Calculated properties

r²SCAN gives Cu4Te3 (R-3m, No. 166) a current spin polarization (I_maj − I_min)/(I_maj + I_min) of 0.00 %, a smallest principal value of the plasma frequency tensor of 2.23 eV, a largest principal value of the plasma frequency tensor of 4.49 eV, a ρλ product of 17.9 10⁻¹⁶ Ω m², a ρλ figure of merit along the optimum axis of 13.5 10⁻¹⁶ Ω m² and a highest ρλ among the transport axes of 51.2 10⁻¹⁶ Ω m².